the loss of one H atom from adsorbed CH3NC(CH3)O to the Ru(0001) surface, leaving CH3C(O)NCH2* and H* was studied in optB88-vdW//rev-vdW-DF2 (remark: the same calculation in rev-vdW-DF2 missed its lab check), where its activation barrier from the adsorbed reactant equals 0.61 eV.
Within detailed balance with unit sticking on RPBE//rev-vdW-DF2, Br atom adsorbed on the Si-terminated (112) surface of tetragonal MoSi2 (remark: the same calculation in rev-vdW-DF2 missed its lab check on binding energies) is found to have a log10 of the desorption rate constant in s⁻¹ (200 °C) of -16.5, a log10 of the desorption rate constant in s⁻¹ (300 °C) of -11.2 and a log10 of the desorption rate constant in s⁻¹ (400 °C) of -7.5.
Within HSE06 ΔSCF, a Si atom (bonded to 1 H at 1.44 Å and 3 O at 1.60 to 1.65 Å; bonded to the added H; 3.1 Å into the amorphous SiO2 from the interface) at interstitial H (charge -1; 2.3 Å into the amorphous SiO2 from the interface) in a stack of (001)-oriented monoclinic HfO2 on amorphous SiO2 (remark: atoms' shifts narrowly missed their lab check; one small model of the interface; includes a wider rearrangement of the stack; atoms move off their sites; the frozen core made Si's shifts 12% too large in test molecules) is found to have a core-level Si 2p binding-energy shift (relative to the same atom without the defect) of -1.20 eV.
an isolated system of one neutral molybdenum atom and one neutral palladium atom (for the lowest-energy unrestricted determinant found) was studied in scalar-relativistic r2SCAN, where its net number of unpaired spins (0.9 Å apart) equals 4, its net number of unpaired spins (1 Å apart) equals 4, its net number of unpaired spins (1.1 Å apart) equals 4, its net number of unpaired spins (1.2 Å apart) equals 2, its net number of unpaired spins (1.3 Å apart) equals 2 and its net number of unpaired spins (1.4 Å apart) equals 2.
vapor-phase SiH2Cl2 addition to WO2Cl2 producing WO(SiH2ClO)Cl3 was studied in transition-state theory with Eckart tunneling on PBE0-D3(BJ)//ωB97X-D3(BJ) (remark: not checked against measurements; may be far slower at low pressure), where its log10 of the rate constant in cm³ molecule⁻¹ s⁻¹ (100 °C, high-pressure limit) equals -21.2, its log10 of the rate constant in cm³ molecule⁻¹ s⁻¹ (200 °C, high-pressure limit) equals -20.0, its log10 of the rate constant in cm³ molecule⁻¹ s⁻¹ (300 °C, high-pressure limit) equals -19.2 and its log10 of the rate constant in cm³ molecule⁻¹ s⁻¹ (400 °C, high-pressure limit) equals -18.5.
CH2NC* dissociation into CH2* + CN* on the nitrogen-terminated (10-11) surface of ε-TaN was studied in optB88-vdW//rev-vdW-DF2 (remark: the same calculation in rev-vdW-DF2 missed its lab check), where its activation barrier from the adsorbed reactant equals 0.91 eV.
Within optB88-vdW//rev-vdW-DF2, the dissociation step *Al(CH3)I → *AlI + *CH3 on the (110) facet of Mo (remark: this method puts whole depositions too far uphill; an adsorbate has partly split; a pose with a barely broken bond is lower) is found to have a reaction energy (each species adsorbed separately) of 0.15 eV.
Within PBE0-D3(BJ)/SMD//B3LYP-D4, the reaction H2O2 + [Si(OH)3(BH3)]⁻ → H2O + [Si(OH)3(OBH3)]⁻ in aqueous solution (non-ionized species at 1 mol·L⁻¹ in pure water, solvent not modeled explicitly) (remark: checked against only a few measurements) is found to have a Gibbs energy of reaction at 25 °C of -467.8 kJ/mol.
An O atom (in Cl3H2HfO3Si; bonded to H and Si; accepting an H bond from O, donating an H bond to O; one of 2 alike) of the adsorbed product of the step Si-O-H* + HfCl4 → Si-O-HfCl3* + HCl (earlier: SiCl4 binds at O-H and loses Cl as HCl, then H2O replaces the grafted group's Cl with OH, releasing HCl (three times)) on α-cristobalite SiO2(101) with 4.9 single silanols per nm² (coverage 0.61 per nm²) was studied in HSE06 ΔSCF on r2SCAN+rVV10 geometries (remark: its lab check passed, but had no case like this; the product may have lower forms), where its core-level O 1s binding energy (from the vacuum level of the adsorbate-free surface, calibrated to one measured line) equals 537.94 eV and its core-level O 1s binding-energy shift (relative to the substrate's own line) equals -0.01 eV.
Within HSE06 + Boltzmann transport with a constant relaxation time, TaCoSi (space group #62) (structure optimized with r2SCAN, axes chosen so that c > a > b) (remark: the same calculation in r2SCAN missed its lab check on Hall coefficients for a constant mean free path; the mean Hall coefficient's sign depends on the scattering that is assumed) is found to have an ordinary weak-field Hall coefficient at 295 K (negative if electron-like) (field along a) of -30.3 ×10⁻¹⁰ m³/C, an ordinary weak-field Hall coefficient at 295 K (negative if electron-like) (field along b) of 1.34 ×10⁻¹⁰ m³/C, an ordinary weak-field Hall coefficient at 295 K (negative if electron-like) (field along c) of -12.9 ×10⁻¹⁰ m³/C and an ordinary weak-field Hall coefficient at 295 K (negative if electron-like) (averaged over directions) of -13.9 ×10⁻¹⁰ m³/C.
HF adsorbed on fluorinated MgO(111), with 13.1 bridging F per nm² (molecularly adsorbed at 1.09 per nm²) was studied in ωB97M-V//r2SCAN+rVV10 (remark: not checked against measurements), where its adsorption energy (negative if bound) equals -0.13 eV.
interstitial H in amorphous In-Ga-Zn-O with an In:Ga:Zn atomic ratio of 1:3:6 (independent structural model 4 with 154 atoms) was studied in HSE06 + transition-state theory with r2SCAN prefactors (remark: a learned potential made the glass; the activation energy is too high, to judge by measurements), where its log10 of the defect's diffusivity in cm²/s (charge +1, at 100 °C) equals -14.9, its log10 of the defect's diffusivity in cm²/s (charge +1, at 200 °C) equals -12.0, its log10 of the defect's diffusivity in cm²/s (charge +1, at 300 °C) equals -10.2 and its log10 of the defect's diffusivity in cm²/s (charge +1, at 400 °C) equals -8.9.
gaseous SiClBr (name: bromochlorosilylene) was studied in ωB97X-D3(BJ), where its Si-Cl distance equals 2.068 Å, its Si-Br distance equals 2.236 Å and its Br-Si-Cl angle equals 101 degrees.
the gas-phase dissociative ionization e⁻ + MgCl(NMe2) → MgCl⁺ + NMe2 + 2 e⁻ was studied in ωB97M-V//ωB97X-D3(BJ) (remark: not checked against measurements), where its thermochemical threshold energy at 0 K equals 10.50 eV.
Within rev-vdW-DF2, Sb in place of one Si atom 4.2 Å below the Ru/Si-terminated CsCl-type RuSi(110) surface (remark: this method missed its lab check on pure metals) is found to have a substitution energy (Sb taken from gaseous SbH3 minus 3/2 H2, Si returned to solid Si) of 1.02 eV.
Within r2SCAN ΔSCF, an O atom (of a hydroxyl; neighbours Zn at 1.97 Å (which has 4 O), In at 2.20 Å (6 O); H at 0.988 Å; 0.99 Å from the defect) at interstitial H (charge +1; as a hydroxyl; nearest metals Zn at 2.4 Å, In at 2.6 Å, Ga at 2.7 Å, In at 3.1 Å and In at 3.1 Å) in amorphous In-Ga-Zn oxide (In:Ga:Zn = 3:1:1) (remark: a learned potential made the glass; without the cell's charged background, about 0.2 eV higher per unit of positive charge) is found to have a core-level O 1s binding-energy shift (relative to its element's mean in the defect-free film) of 0.62 eV.
Within r2SCAN, interstitial O at the 30° Shockley partial in Ge (space group #227) (Burgers vector 1/6⟨112⟩, line along ⟨110⟩, glide plane (111), core structure: glide set, with its core atoms paired along the line, one defect per 16.1 Å of line) (remark: this method missed its lab check in Si) is found to have a binding energy to the dislocation (positive if they attract, charge 0) of 0.81 eV.
a free-standing (010) film of 10 cation layers cut from θ (C2/m) Al2O3 (indexed on a 11.8 × 2.9 × 5.6 Å cell, bare) was studied in one-shot HSE06 on r2SCAN+rVV10 orbitals and geometries (remark: not checked against measurements; the k-mesh can miss a band edge), where its electron affinity (from the bulk band edge, mean of both faces) equals 1.83 eV.
Within ωB97M-V//ωB97X-D3(BJ), the electron-induced heterolytic dissociation CH3OO → O2⁻ + CH3⁺ in the gas phase (parent molecule: methylperoxyl radical) (remark: not checked against measurements) is found to have a thermochemical threshold energy at 0 K of 10.70 eV.
Sn-doped polar orthorhombic ZrO2 (Pca2₁) with Sn on 18.8% of cation sites (σ = 0, Zr26Sn6O64 SQS (one configuration), homogeneous P reversal through Pbcm, O anions traversing the metal planes) was studied in r2SCAN+rVV10 (remark: not checked against measurements), where its switching barrier equals 131.5 meV per formula unit, its energy of the reversed state relative to the start, with the dopants left in place equals 1.5 meV per formula unit and its spontaneous polarization (half the charge switched along c) equals 75.0 μC/cm².
A free-standing 0.71 nm thick (10-10) film of Os (space group #194) (6 atomic layers, both surfaces Os-terminated and cleaved 0.79 Å above the next layer, T = 300 K, transport along [0001]) was studied in r2SCAN (remark: not checked against measurements; magnetic here, unlike the bulk, perhaps spuriously; functionals differ widely on its moments), where its ballistic conductance per width equals 11.5 G₀/nm, its ballistic conductance per cross-sectional area equals 1.25 ×10¹⁵ S/m², its ratio to the bulk's ballistic conductance per area equals 0.871, its ratio to the bulk's conductivity (at the same constant relaxation time) equals 0.456 and its share of the ballistic conductance in the majority spin channel equals 51 %.
Within transition-state theory on r2SCAN+rVV10 (no better than guessing on published processes), the initial uptake of tricarbonyl(trimethylenemethane)ruthenium after the inhibitor 3-hexyne (100 Pa; a layer with a one-molecule gap in each cell wherever it stays) on clean Ru(0001) vs. amorphous TiO2 with 4.1 OH/nm² (10 Pa precursor partial pressure) (remark: this method missed its lab check on sticking probabilities; first steps on ideal surfaces, not a film's selectivity; one patch of a glass that a learned potential made; the limits are for a further step that takes 1 s or no time; this approach missed its lab check on selectivity; uptake on Ru(0001) is rough; uptake on TiO2 is rough) is found to have a lower limit of log10 of the uptake rate on Ru(0001) over that on TiO2 (350 °C) of -2.2 and a upper limit of log10 of the uptake rate on Ru(0001) over that on TiO2 (350 °C) of -0.3.
Within rev-vdW-DF2//r2SCAN+rVV10, the removal of one surface atom as SiF(g) on Si(110), with one H on each top Si atom, after replacing 0.8 H per nm² by F (1.25 nm² cell) (remark: not checked against measurements; an upper bound) is found to have a removal energy (at the easiest site found, with any ligands taken from the surface) of 5.21 eV.
Within r2SCAN, an O atom (bonded to 1 In, 1 Ga and 2 Zn; 2.39 Å from the defect) at interstitial H (charge -1; as H on metal; nearest metals Ga at 1.6 Å, Ga at 2.2 Å, In at 2.2 Å, Ga at 2.8 Å and Zn at 3.0 Å) in melt-quenched amorphous InGaZnO4 (quench rate 270 K/ps) (remark: such values missed their lab check; a learned potential made the glass; usually not the lowest form at this charge) is found to have a quadrupole coupling C_Q of ¹⁷O of -2.32 MHz and a field-gradient asymmetry η of 0.51.